First-principles data

HfZrTi2O8 (No. 25), +3.6% uniaxial deformation along [001], cell otherwise fixed by MACE-MPA-0+D3(BJ) (machine-learned potential) (remark: without LO-TO splitting) => highest zone-center phonon frequency 617 cm⁻¹